With HSEsol, we obtain for a (10-10)-oriented film of VNi3 (about 8 Å thick, with Cu for the outermost Ni) a near-Fermi-level density of states (DOS, window half-width ≈ 0.2 eV) of 0.433 states/eV per atom.